At the PBEsol on HSE06 geometries level, the H-Sn pair (H_{i}–Sn_{Ga}) in GaN (charge +1, spin 1/2, about Cs symmetry, nucleus: N with 3 Ga at 1.95 to 1.96 Å and 1 Sn at 2.07 Å, 2.07 Å from the atom with the most spin, mean of 2 alike) (remark: this charge is never the stable one) shows a ¹⁴N isotropic hyperfine coupling constant of 26.1 MHz, a ¹⁴N dipolar HFCC A_dip (A∥ = A_iso + 2A_dip) of 4.85 MHz, a ¹⁴N nuclear quadrupole coupling constant of 0.55 MHz and an atomic spin population (Voronoi partitioning) of 0.099 electrons.
According to PBEsol on HSE06 geometries, the Zn-Y pair (ZnAl–YAl) in AlN (charge 0, spin 1/2, about Cs symmetry, nucleus: N with 3 Al at 1.85 to 1.87 Å and 1 Zn at 1.97 Å, 3.08 Å from the atom with the most spin, mean of 2 alike) has a ¹⁴N isotropic hyperfine coupling constant of 2.61 MHz, a ¹⁴N dipolar HFCC A_dip (A∥ = A_iso + 2A_dip) of 4.33 MHz, a ¹⁴N nuclear quadrupole coupling constant of 1.12 MHz and an atomic spin population (Voronoi partitioning) of 0.086 electrons.
At the HSE06 level, the O-Al pair (ON–AlSi) in sinoite (N2OSi2) (charge -1, spin 1/2, about C1 symmetry, nucleus: N with 3 Si at 1.72 to 1.75 Å, 1.75 Å from the atom with the most spin) (remark: this charge is never the stable one) shows a ¹⁴N isotropic hyperfine coupling constant of 27.2 MHz, a ¹⁴N dipolar HFCC A_dip (A∥ = A_iso + 2A_dip) of 2.86 MHz, a ¹⁴N nuclear quadrupole coupling constant of -2.21 MHz, a η of 0.20, an atomic spin population (Voronoi partitioning) of 0.062 electrons and a l = 0 projected spin population in the atom's PAW sphere of 0.009 electrons.
At the HSE06 level, a N-on-B antisite (NB) in h-BN [P6_3/mmc] (at the measured lattice, charge -1, spin 1/2, about Cs symmetry, nucleus: N with 1 N at 1.42 Å and 2 B at 1.43 to 1.47 Å, 1.42 Å from the atom with the most spin, mean of 2 alike) (remark: a lower, rearranged state exists) shows a ¹⁴N isotropic hyperfine coupling constant of -4.74 MHz, a ¹⁴N dipolar HFCC A_dip (A∥ = A_iso + 2A_dip) of 1.13 MHz, a ¹⁴N nuclear quadrupole coupling constant of 3.68 MHz, a η of 0.39, an atomic spin population (Voronoi partitioning) of 0.016 electrons and a l = 0 projected spin population in the atom's PAW sphere of -0.002 electrons.